Computed values

## RbK2Gd(PO4)2 in P-3m1, #164
DFT (r2SCAN) results
m_e* (DOS): 24 m0
conduction band effective density of states N_c at 300 K: 3e+21 per cm³
energy difference from the first conduction band to the next with the same spin: 0.08 eV
energy of the opposite-spin conduction band minimum above the CBM: 0.93 eV
effective mass of a hole (m*_h): 5.6 m0
density of states effective mass of holes: 5.0 m0

## LiPdGaO4 in Imma, #74
DFT (r2SCAN) results
m_e* (DOS): 0.98 m0
conduction band effective density of states N_c at 300 K: 2.4e+19 per cm³
energy separation between the two lowest conduction bands: 0.00 eV
effective mass of a hole (m*_h): 1.5 m0
density of states effective mass of holes: 2.2 m0
N_V (300 K): 8.2e+19 per cm³

## Ba4Cu2O7 in P2_1/c, #14
DFT (r2SCAN) results
m_e* (DOS): 13 m0
conduction band effective density of states N_c at 300 K: 1.1e+21 per cm³
energy separation between the two lowest conduction bands: 0.00 eV
effective mass of a hole (m*_h): 4.8 m0
density of states effective mass of holes: 8.8 m0
N_V (300 K): 6.6e+20 per cm³

## C21H15N3O in P-1, #2
r2SCAN+rVV10 results
m_e* (DOS): 14 m0
conduction band effective density of states N_c at 300 K: 1.3e+21 per cm³
energy separation between the two lowest conduction bands: 0.00 eV
effective mass of a hole (m*_h): 16 m0
density of states effective mass of holes: 13 m0
N_V (300 K): 1.1e+21 per cm³

## LiYRuH6 in F-43m
DFT (r2SCAN) results
m_e* (DOS): 1.4 m0
conduction band effective density of states N_c at 300 K: 4.1e+19 per cm³
energy separation between the two lowest conduction bands: 1.58 eV
effective mass of a hole (m*_h): 13 m0
density of states effective mass of holes: 35 m0
N_V (300 K): 5.2e+21 per cm³

## Ag2Mn3Cl8 in R-3m, #166
r2SCAN+U results
m_e* (DOS): 0.40 m0
conduction band effective density of states N_c at 300 K: 6.4e+18 per cm³
energy difference from the first conduction band to the next with the same spin: 0.18 eV
effective mass of a hole (m*_h): 4.0 m0
density of states effective mass of holes: 5.1 m0
N_V (300 K): 2.9e+20 per cm³

## NaNi2S3 in P-3m1, #164
DFT (r2SCAN) results
m_e* (DOS): 3.8 m0
conduction band effective density of states N_c at 300 K: 1.8e+20 per cm³
energy separation between the two lowest conduction bands: 0.79 eV
effective mass of a hole (m*_h): 3.7 m0
density of states effective mass of holes: 4.7 m0
N_V (300 K): 2.5e+20 per cm³

## NbSBr3 in C2/c, #15
r2SCAN+rVV10 results
m_e* (DOS): 6.7 m0
conduction band effective density of states N_c at 300 K: 4.3e+20 per cm³
energy separation between the two lowest conduction bands: 0.01 eV
effective mass of a hole (m*_h): 2.1 m0
density of states effective mass of holes: 2.0 m0
N_V (300 K): 7.1e+19 per cm³

## BaAgCrSe3 in P2_1/m, #11
DFT (r2SCAN) results
m_e* (DOS): 3.0 m0
conduction band effective density of states N_c at 300 K: 1.3e+20 per cm³
energy difference from the first conduction band to the next with the same spin: 0.04 eV
effective mass of a hole (m*_h): 0.73 m0
density of states effective mass of holes: 1.1 m0
N_V (300 K): 3e+19 per cm³

## BaLaMnNbO6 in P1
r2SCAN+U results
m_e* (DOS): 6.8 m0
conduction band effective density of states N_c at 300 K: 4.4e+20 per cm³
energy difference from the first conduction band to the next with the same spin: 0.02 eV
effective mass of a hole (m*_h): 5.5 m0
density of states effective mass of holes: 6.1 m0
N_V (300 K): 3.8e+20 per cm³

## Sr3TiO5 in I4/mcm, #140
DFT (r2SCAN) results
m_e* (DOS): 2.3 m0
conduction band effective density of states N_c at 300 K: 8.5e+19 per cm³
energy separation between the two lowest conduction bands: 0.28 eV
effective mass of a hole (m*_h): 1.9 m0
density of states effective mass of holes: 11 m0
N_V (300 K): 9.7e+20 per cm³

## Ba3PdAl10O20 in C2/m, #12
DFT (r2SCAN) results
m_e* (DOS): 19 m0
conduction band effective density of states N_c at 300 K: 2.1e+21 per cm³
energy separation between the two lowest conduction bands: 0.20 eV
effective mass of a hole (m*_h): 4.0 m0
density of states effective mass of holes: 6.1 m0
N_V (300 K): 3.8e+20 per cm³

## Sc3Cu3Bi4 in I-43d, #220
DFT (r2SCAN) results
m_e* (DOS): 0.71 m0
conduction band effective density of states N_c at 300 K: 1.5e+19 per cm³
energy separation between the two lowest conduction bands: 0.00 eV
effective mass of a hole (m*_h): 1.1 m0
density of states effective mass of holes: 5.5 m0
N_V (300 K): 3.2e+20 per cm³

## SrCuTeO6 in P312
DFT (r2SCAN) results
m_e* (DOS): 10 m0
conduction band effective density of states N_c at 300 K: 8e+20 per cm³
energy difference from the first conduction band to the next with the same spin: 0.33 eV
effective mass of a hole (m*_h): 11 m0
density of states effective mass of holes: 7.5 m0
N_V (300 K): 5.2e+20 per cm³

## BaMgP2O7 in P2_1/c, #14
DFT (r2SCAN) results
m_e* (DOS): 0.52 m0
conduction band effective density of states N_c at 300 K: 9.4e+18 per cm³
energy separation between the two lowest conduction bands: 0.92 eV
effective mass of a hole (m*_h): 16 m0
density of states effective mass of holes: 11 m0
N_V (300 K): 9.5e+20 per cm³

## Na2Tl3PuO6 in C2/m, #12
DFT (r2SCAN) results
m_e* (DOS): 2.6 m0
conduction band effective density of states N_c at 300 K: 1e+20 per cm³
energy difference from the first conduction band to the next with the same spin: 0.07 eV
effective mass of a hole (m*_h): 0.96 m0
density of states effective mass of holes: 0.95 m0
N_V (300 K): 2.3e+19 per cm³

## Na2Ta2(P2O7)3 in P6_3/m, #176
DFT (r2SCAN) results
m_e* (DOS): 1.9 m0
conduction band effective density of states N_c at 300 K: 6.8e+19 per cm³
energy separation between the two lowest conduction bands: 0.00 eV
effective mass of a hole (m*_h): 6.2 m0
density of states effective mass of holes: 6.0 m0
N_V (300 K): 3.7e+20 per cm³

## Rb2LiGaAs2 in Ibam, #72
r2SCAN+rVV10 results
m_e* (DOS): 2.7 m0
conduction band effective density of states N_c at 300 K: 1.1e+20 per cm³
energy separation between the two lowest conduction bands: 0.00 eV
effective mass of a hole (m*_h): 0.88 m0
density of states effective mass of holes: 1.4 m0
N_V (300 K): 4e+19 per cm³

## Cu2AlBS4 in I-4, #82
DFT (r2SCAN) results
m_e* (DOS): 0.49 m0
conduction band effective density of states N_c at 300 K: 8.7e+18 per cm³
energy separation between the two lowest conduction bands: 0.70 eV
effective mass of a hole (m*_h): 1.5 m0
density of states effective mass of holes: 1.7 m0
N_V (300 K): 5.8e+19 per cm³

## Cs2Sr2PuO6 in C2/m, #12
DFT (r2SCAN) results
m_e* (DOS): 6.4 m0
conduction band effective density of states N_c at 300 K: 4.1e+20 per cm³
energy difference from the first conduction band to the next with the same spin: 0.00 eV
energy of the opposite-spin conduction band minimum above the CBM: 0.66 eV
effective mass of a hole (m*_h): 26 m0
density of states effective mass of holes: 11 m0

## Ruddlesden–Popper SrDy2Al2O7
DFT (r2SCAN) results
m_e* (DOS): 0.58 m0
conduction band effective density of states N_c at 300 K: 1.1e+19 per cm³
energy separation between the two lowest conduction bands: 0.82 eV
effective mass of a hole (m*_h): 1.5 m0
density of states effective mass of holes: 3.1 m0
N_V (300 K): 1.4e+20 per cm³

## SrCaSeS in R3m, #160
r2SCAN+rVV10 results
m_e* (DOS): 1.0 m0
conduction band effective density of states N_c at 300 K: 2.6e+19 per cm³
energy separation between the two lowest conduction bands: 2.60 eV
effective mass of a hole (m*_h): 0.84 m0
density of states effective mass of holes: 1.3 m0
N_V (300 K): 3.8e+19 per cm³

## Rb2Po in Fm-3m, #225
r2SCAN+rVV10 results
m_e* (DOS): 0.27 m0
conduction band effective density of states N_c at 300 K: 3.6e+18 per cm³
energy separation between the two lowest conduction bands: 2.75 eV
effective mass of a hole (m*_h): 11 m0
density of states effective mass of holes: 24 m0
N_V (300 K): 2.9e+21 per cm³

## CsRbK2V2O7 in C2/m
DFT (r2SCAN) results
m_e* (DOS): 3.6 m0
conduction band effective density of states N_c at 300 K: 1.7e+20 per cm³
energy separation between the two lowest conduction bands: 0.05 eV
effective mass of a hole (m*_h): 7.9 m0
density of states effective mass of holes: 6.1 m0
N_V (300 K): 3.8e+20 per cm³